First-principles data

Within r2SCAN, S replacing Si in glassy SiN (atomic ratio Si:N = 42.9:57.1) (mean over sites, Fermi level at the valence band's top, against orthorhombic S8 and Si) (remark: the same calculation in HSE06 failed its lab check in oxides; a learned potential made the glass) is found to have a formation energy (charge +2) of 5.41 eV, a formation energy (charge +1) of 5.74 eV, a formation energy (charge 0) of 5.62 eV and a formation energy (charge -1) of 7.71 eV.

Within r2SCAN, F in an interstitial position in glassy O-Si-N (36.4 at.% Si and 18.2 at.% N, balance O) (site average at EF = Ev, μ from the F2 molecule) (remark: the same calculation in HSE06 failed its lab check in oxides; a learned potential made the glass) is found to have a formation energy (charge 0) of -1.70 eV and a formation energy (charge -1) of -0.94 eV.